Computed values

Compound; Space group; Theory; Density ρ [g/cc]; Mean nearest-neighbour (NN) spacing [angstrom]; Unit-cell parameter a [angstrom]; c-axis lattice parameter [angstrom]; Mean distance d_avg of the 6 nearest atoms from the In site [angstrom]
YNi2In; P63/mmc; r2SCAN; 7.568; 2.663; 4.366; 8.537; 2.611